Calculated properties

| Formula | Space group | Case | Theory | Remark | Result |
|---|---|---|---|---|---|
| BiSbSe2Te | Cm, #8 | - | PET-MAD-S 1.6+D3(BJ) (machine-learned potential) | - | cell volume per atom 29.7 Å³ per atom |
| TaGeSi | P3212, #153 | (0001) surface, t_film = 4.4 Å | GGA-PBE | - | density of states N(E) averaged over approximately EF ± 0.2 eV 0.588 states/eV per atom |
| BeZn2S2Se | P3m1 | (11-20) surface, 7.5 Å film | HSE06@PBE | - | conduction band minimum below the vacuum level 2.94 eV |
| ordered AlSe0.5S0.5 | P63mc, #186 | nanosheet, 1-layer-thick film | PBE+D3(BJ) | - | cleavage energy 0.28 J m⁻² |
| rock-salt TiN | Fm-3m | (001) surface, 6.4 Å film | LDA (VWN) | doubtful: it includes the strain energy of another functional's geometry | surface energy 1.76 J m⁻² |
| In2Cu3ScO6 | C2/m, #12 | neutral In interstitial (In_{i}), 36-atom cell, chemical potentials of the pure elements | r2SCAN meta-GGA | doubtful: it includes the strain energy of another functional's geometry | defect formation energy 3.17 eV |
| ordered In0.75Ga0.25Sb | P-43m, #215 | - | GGA-PBEsol | - | alloy formation enthalpy from the F-43m parent compounds InSb and GaSb 9.203 meV per atom |
| HfSSe | P3m1 | sheet, 3 layers | HSE06 hybrid DFT | - | calculated energy gap 1.30 eV |